{"formula": "NH3 adsorbed on amorphous SiO2 with 2.1 OSiMe3 and 2.1 OH per nm²", "case": "molecular adsorption, coverage 0.69 nm⁻²", "xc": "r²SCAN+rVV10", "remark": "distant slab atoms move, so it may depend on the cell's size; one small patch, and a learned potential made the glass; the surface is metastable, as it has a lower form", "shortest O-H···N hydrogen bond length, from surface H to acceptor N [Å]": 1.66, "largest change in nitrogen-hydrogen bond length on adsorption [Å]": 0.004}
{"formula": "bis(cyclopentadienyl)ruthenium adsorbed on a bare Co(0001) slab", "case": "molecular adsorption, coverage 1.19 nm⁻²", "xc": "rev-vdW-DF2", "remark": "the same calculation in r2SCAN+rVV10 missed its lab check; at best metastable, as a reacted form is lower in r2SCAN+rVV10", "E_ads (negative for stable adsorption) [eV]": -0.66}
{"formula": "gas-phase reaction MoOF4 + SiH(NH2)3 → MoH(O)F3 + SiF(NH2)3", "case": "second reactant: a molecular model of a hydride on nitride; surface modeled: silicon nitride", "xc": "PW6B95-D3(BJ)//ωB97X-D3(BJ)", "remark": "not checked against measurements", "molar reaction enthalpy ΔrH at T = 298 K [kJ/mol]": -55.6}
{"formula": "single Ru dopant replacing a host atom 3.1 Å under the W(100) surface", "xc": "rev-vdW-DF2", "perpendicular height of ruthenium measured from the outermost atoms of the clean surface [Å]": -3.07, "Ru displacement from the ideal lattice site [Å]": 0.01, "shortest Ru–W distance [Å]": 2.73, "Bader charge on Ru [e]": -0.63, "maximum host-atom displacement Δr_max [Å]": 0.04}
{"formula": "amorphous InGaZnO_x (In/Ga/Zn molar ratio 1/1/4)", "case": "Zn atom (bonded to 4 O and 1 H; to 5 O without the defect; 1.79 Å from the defect) at an O vacancy holding one H (charge +1; as H on metal; the missing O was bonded to 4 Zn; nearest metals Zn at 1.9 Å, Zn at 2.1 Å, Zn at 2.4 Å, Zn at 2.8 Å and Zn at 2.9 Å)", "xc": "DFT (r2SCAN)", "remark": "such values missed their lab check; a learned potential made the glass", "C_Q(⁶⁷Zn) [MHz]": -9.1, "EFG asymmetry parameter η": 0.52}
{"formula": "gaseous Ta(NtBu)(NEt2)", "case": "name: (tert-butylimido)(diethylamido)tantalum", "xc": "ωB97M-V//ωB97X-D3(BJ)", "E(cation//rearranged cation) − E(cation//neutral) [eV]": -0.31, "E(anion, optimized) − E(anion, neutral geometry) [eV]": -0.29}
{"formula": "BuOH adsorbed on bare α-MoO3(010)", "case": "coverage 0.77 per nm², intact", "xc": "r²SCAN+rVV10", "Bader net charge on the adsorbed molecule or its fragments [e]": 0.04, "adsorption-induced vacuum level shift [eV]": -0.43}
{"formula": "an intermediate of the gas-phase addition RuOF4 + BH3 → RuH(BH2O)F4", "case": "singlet, with both the old and the new bonds", "xc": "ωB97M-V//ωB97X-D3(BJ)", "remark": "not checked against measurements; spin-contaminated", "H(298 K) − ΣH(free reactants, 298 K) [kJ/mol]": -22.0}